First-principles data

When Nb on Hf's site next to interstitial N in monoclinic HfO2 in P21/c (charge +1, spin 1/2, about C1 symmetry, nucleus: Nb with 7 O at 1.98 to 2.29 Å and 1 N at 2.09 Å, part of the defect, 2.09 Å from the atom with the most spin) is calculated with r2SCAN on HSE06 geometries (remark: transition-metal guests' couplings missed their lab check; this charge is never the stable one; in a test radical the isotropic part was over 25% off the all-electron value), the isotropic ⁹³Nb hyperfine coupling a is -27.9 MHz and the axial ⁹³Nb hyperfine coupling b (A∥ = a + 2b) is 2.50 MHz.

When Ga on Sn's site next to Nb on Sn's site in rutile SnO2 in P42/mnm (charge +1, spin 1/2, about Cs symmetry, nucleus: Nb with 6 O at 1.86 to 2.09 Å, part of the defect, 4.81 Å from the atom with the most spin) is calculated with PBEsol on HSE06 geometries (remark: transition-metal guests' couplings missed their lab check), the isotropic ⁹³Nb hyperfine coupling a is -0.16 MHz and the axial ⁹³Nb hyperfine coupling b (A∥ = a + 2b) is 0.08 MHz.

We ran r2SCAN on HSE06 geometries on Nb on Zr's site next to interstitial H in monoclinic ZrO2 in P21/c (charge -1, spin 1/2, about C1 symmetry, nucleus: Nb with 1 H at 1.77 Å and 7 O at 2.08 to 2.34 Å, part of the defect and with the most spin) (remark: transition-metal guests' couplings missed their lab check; much of the isotropic part may be the PAW potential's error; the PAW potential put a test molecule's isotropic part far off; the orbital term is left out, and may be large; in a test radical the isotropic part was over 25% off the all-electron value) and found that its isotropic ⁹³Nb hyperfine coupling a is -319 MHz.